DFT results

GGA-PBEsol predicts that Pb3SnTi2O9 [Pmm2] has an electron effective mass m* of 0.58 m_e.
DFT-LDA gives Bi2Sn2O7 [Fd-3m] (at the lattice parameters of Bi2Ru2O7) an electron effective mass m* of 0.38 m_e.
PBE+D3(BJ) gives SnSSe [P-3m1] (biaxial ε_∥ = +1.5%, (0001) plane) an electron effective mass m* of 0.31 m_e.
GGA-PBE predicts that OsRuAs4 [P2/m] has an electron effective mass m* of 0.34 m_e.
GGA-PBE gives Zn3SSeTe [P3m1] (biaxial ε_∥ = -3%, (11-20) plane) an electron effective mass m* of 0.11 m_e.
r²SCAN predicts that SnGeSi2O8 [P3m1] has an electron effective mass m* of 0.60 m_e.
r2SCAN+rVV10 predicts that GaNbC2 [P63mc] has an electron effective mass m* of 0.32 m_e.
rev-vdW-DF2 gives ordered Sn0.5Ge0.5C [Cm] (biaxial ε_∥ = +0.5%, (001) plane) an electron effective mass m* of 0.23 m_e.
DFT-LDA gives ordered MoS0.75Se0.75Te0.5 [Pm] (remark: doubtful) an electron effective mass m* of 0.54 m_e.
PW91 predicts that Ga3Al3As2Sb4 [Cm] has an electron effective mass m* of 0.10 m_e.
GGA-PBE gives TiSi4C5 [P3m1] an electron effective mass m* of 1.13 m_e.
r²SCAN predicts that ordered Tl3Si0.5Ge0.5F7 [Cmmm] (biaxial ε_∥ = +1.2%, (100) plane) has an electron effective mass m* of 0.49 m_e.